crystal & symmetry & case & functional & principal ¹⁷O hyperfine value (smallest in size) [MHz] & principal ¹⁷O hyperfine value (middle in size) [MHz] & principal ¹⁷O hyperfine value (largest in size) [MHz] & core-polarization part of the isotropic ¹⁷O hyperfine coupling [MHz] \\
\hline
InGaZnO4 (indium gallium zinc oxide) & P2/m & (F_O + Li_Zn) complex, Ga and Zn ordered in rows, charge +1, spin 1/2, on the O site with 3 In and 1 Zn at a mean 2.12 Å, about Cs symmetry, nucleus: O with 1 Ga at 1.93 Å and 3 In at 2.20 to 2.29 Å, 2.73 Å from the atom with the most spin, mean of 2 alike & DFT-HSE06 & 4.86 & 4.98 & -16.9 & 6.04 \\